crystal & symmetry & case & method & result & measured \\
\hline
orthorhombic WO₂ & Pnma, orthorhombic & - & DFT-HSE06 & calculated electronic band gap 1.61 eV & - \\
CdGeN₂ & I-42d, tetragonal & - & DFT-HSE06 & mean atomic volume 13.0 Å³ per atom & - \\
AuCu₄Ca & F-43m, cubic & - & DFT-r2SCAN & net magnetization 0.00 μB per atom & - \\
Ca2AlSbO6 & P21/c & - & DFT-HSE06 & calculated lowest direct bandgap 5.24 eV; calculated E_g (with SOC) 5.15 eV & - \\
InHfScN & P6₃mc, hexagonal & - & DFT-PBEsol & mean atomic volume 16.5 Å³ per atom & - \\
C49 TiSi2 & Cmcm & - & r²SCAN+rVV10 & E_f -0.58 eV atom⁻¹ & TiSi2 (Fddd): formation enthalpy -42.9 kcal/mol (298 K) \\
Zr₂YN₃ & I4/mmm, tetragonal & - & DFT-r2SCAN & mean atomic volume 12.8 Å³ per atom & - \\
Bi₁₄O₂₄S & Cm, monoclinic & (0 1 0)-oriented surface & DFT-r2SCAN & surface formation energy 0.64 J m⁻² & - \\